First-principles data

r2SCAN+rVV10 run on hexagonal BiTeCl in P63mc finished: G = 13 GPa, Young's modulus = 32 GPa
HSE06 run on tetragonal Zn2GeSe4 in I-42m finished: calculated min. direct gap = 2.55 eV, calculated E_gap with SO coupling = 2.42 eV, ρ = 4.93 g/cc, energy relative to the most stable decomposition products = 20 meV/atom